CHGNet 0.3.0 (machine-learned potential) predicts that D03 Cu₃Al (+1% [111] uniaxial strain) has a strain energy Es of 0.562 meV atom⁻¹ and a uniaxial tensile stress (negative in compression) of 1.482 GPa. PET-OMat-S (machine-learned potential) gives Co₂Ru₄Ni₆Cu₃ (space group C2/m) (-1.5% [010] uniaxial strain) a strain energy Es of 2.265 meV atom⁻¹ and a uniaxial tensile stress (negative in compression) of -4.181 GPa. PET-MAD-S 1.6 (machine-learned potential) gives Zr4MoN4 (space group I4/m) (+1.5% biaxial strain in the (001) plane) a strain energy Es of 8.888 meV atom⁻¹ and an average in-plane stress (tensile positive) of 7.198 GPa. DFT (LDA) gives germanium disulfide (space group I4̄2d) (under biaxial strain of +1% in the (100) plane) a strain energy Es of 1.009 meV atom⁻¹ and an average in-plane stress (tensile positive) of 0.731 GPa. PET-MAD-S 1.6 (machine-learned potential) predicts that Au₆InSb (space group Pmm2) (uniaxially strained by +3% along [100], zero transverse strain) (remark: doubtful: it relaxed to a cell whose proportions differ from the given one's by over 8%) has a strain energy Es of 6.354 meV atom⁻¹ and a uniaxial tensile stress (negative in compression) of 3.198 GPa. rev-vdW-DF2 gives In₅Ga₃Te₄Se₄ (space group P3m1) (under biaxial strain of -0.5% in the (0001) plane) a strain energy Es of 0.389 meV atom⁻¹ and an average in-plane stress (tensile positive) of -0.358 GPa. DFT (PBEsol) gives Ba₂WO₅ (space group Pnma) (ε_biax = +1.5% in the (001) plane, all other strains zero) a strain energy Es of 3.532 meV atom⁻¹ and an average in-plane stress (tensile positive) of 2.769 GPa. PET-OMAD-S (machine-learned potential) predicts that V₃Co₇ (space group C2/m) (under biaxial strain of +0.5% in the (100) plane) has a strain energy Es of 0.753 meV atom⁻¹ and an average in-plane stress (tensile positive) of 2.290 GPa. Tersoff (force field) predicts that 4H-Ge (space group P63/mmc) (+3% uniaxial strain along [0001], other dimensions held) has a strain energy Es of 9.990 meV atom⁻¹ and a uniaxial tensile stress (negative in compression) of 4.598 GPa. PBEsol+D3 gives ordered GaTe₀.₅S₀.₅ (space group R3m) (-3% [11̄00] uniaxial strain) a strain energy Es of 5.331 meV atom⁻¹ and a uniaxial tensile stress (negative in compression) of -2.327 GPa. PET-OMat-S (machine-learned potential) predicts that IGZO (space group R3m) (under biaxial strain of -1.5% in the (112̄0) plane) has a strain energy Es of 3.854 meV atom⁻¹ and an average in-plane stress (tensile positive) of -3.335 GPa. PET-OMat-S (machine-learned potential) predicts that K₂MnGeF₆ (space group R3̄) (under biaxial strain of +2% in the (0001) plane) has a strain energy Es of 3.653 meV atom⁻¹ and an average in-plane stress (tensile positive) of 1.784 GPa. SevenNet-l3i5 (machine-learned potential) gives brownmillerite-type Sr₂In₂O₅ (under biaxial strain of -1.6% in the (100) plane) a strain energy Es of 3.866 meV atom⁻¹ and an average in-plane stress (tensile positive) of -2.414 GPa. DFT (PBEsol) gives a sheet of Pt3S2Te2Se2 (+2% biaxial strain in its plane) a strain energy Es of 8.405 meV atom⁻¹ and an avg. in-plane σ2D (tension > 0) of 1.768 N/m. DFT (PBEsol) gives beta-magnesium molybdate (+1.5% [100] uniaxial strain) a strain energy Es of 0.859 meV atom⁻¹ and a uniaxial tensile stress (negative in compression) of 1.544 GPa. Stillinger-Weber (force field) predicts that HgCd3Zn4Te8 (space group R3m) (+3.6% shear strain between [0001] and [1-100]) has a strain energy Es of 2.027 meV atom⁻¹ and a shear stress component of 0.586 GPa. EAM (force field) predicts that D019 WCo₃ (space group P6₃/mmc) (ε_biax = +2.4% in the (0001) plane, all other strains zero) has a strain energy Es of 19.24 meV atom⁻¹ and an average in-plane stress (tensile positive) of 9.908 GPa. DFT (PBEsol) gives hexalithium uranate (space group R3̄m) (under biaxial strain of +1% in the (0001) plane) a strain energy Es of 1.260 meV atom⁻¹ and an average in-plane stress (tensile positive) of 1.777 GPa. DFT (r2SCAN) gives Sc₂In₃AlN₆ (space group P3m1) (under biaxial strain of +1.2% in the (0001) plane) a strain energy Es of 4.514 meV atom⁻¹ and an average in-plane stress (tensile positive) of 5.466 GPa. EAM (force field) predicts that Co₃Pt₂PdNi₂ (space group Pmmm) (-1.2% [001] uniaxial strain) has a strain energy Es of 0.503 meV atom⁻¹ and a uniaxial tensile stress (negative in compression) of -1.062 GPa. DFT (PBEsol) predicts that Cd₃Hg₂S₃Te₂ (space group I4̄m2) (+1.2% [001] uniaxial strain) has a strain energy Es of 0.273 meV atom⁻¹ and a uniaxial tensile stress (negative in compression) of 0.293 GPa. DFT (PBEsol) gives YRhH₆ (space group R3̄m) (-2% [0001] uniaxial strain) a strain energy Es of 1.091 meV atom⁻¹ and a uniaxial tensile stress (negative in compression) of -2.225 GPa. MACE-MPA-0 (machine-learned potential) gives Y₇Ni₂TeSe (space group Imm2) (+1% [001] uniaxial strain) a strain energy Es of 0.486 meV atom⁻¹ and a uniaxial tensile stress (negative in compression) of 0.605 GPa. DFT (PBEsol) predicts that Rh₂RuAl₄ (space group R3m) (ε_biax = +2% in the (0001) plane, all other strains zero) has a strain energy Es of 11.97 meV atom⁻¹ and an average in-plane stress (tensile positive) of 6.393 GPa. PET-MAD-S 1.6 (machine-learned potential) predicts that CsICl6 (space group R-3) (-4.5% biaxial strain in the (0001) plane, other dimensions held) has a strain energy Es of 10.94 meV atom⁻¹ and an average in-plane stress (tensile positive) of -1.456 GPa. PET-OMat-S (machine-learned potential) predicts that K2TeBrCl5 (space group I4mm) (-1.2% uniaxial strain along [100]) has a strain energy Es of 0.235 meV atom⁻¹ and a uniaxial tensile stress (negative in compression) of -0.186 GPa. SevenNet-l3i5 (machine-learned potential) predicts that CsTmS₂ (space group R3̄m) (ε_biax = +2% in the (0001) plane, all other strains zero) has a strain energy Es of 6.919 meV atom⁻¹ and an average in-plane stress (tensile positive) of 1.864 GPa. DFT (PBEsol) gives Ga₂InPAs₂ (space group P3m1) (ε_biax = +3% in the (0001) plane, all other strains zero) a strain energy Es of 19.53 meV atom⁻¹ and an average in-plane stress (tensile positive) of 4.229 GPa. DFT (PBEsol) gives Zn3CdHgSeTe4 (space group Pm) (-3% uniaxial strain along [010]) a strain energy Es of 3.875 meV atom⁻¹ and a uniaxial tensile stress (negative in compression) of -1.478 GPa. PET-OMat-S+D3(BJ) (machine-learned potential) gives Hf2CN4 (space group P-3m1) (+2% biaxial strain in the (0001) plane) a strain energy Es of 9.983 meV atom⁻¹ and an average in-plane stress (tensile positive) of 6.294 GPa. DFT (LDA) gives Ge₅C₇ (space group Cm) (under biaxial strain of -2.4% in the (001) plane) (remark: doubtful) a strain energy Es of 15.57 meV atom⁻¹. DFT (PBEsol) predicts that CaGa₄O₇ (space group C2/c) (uniaxially strained by +2.4% along [100], zero transverse strain) has a strain energy Es of 3.139 meV atom⁻¹ and a uniaxial tensile stress (negative in compression) of 3.441 GPa.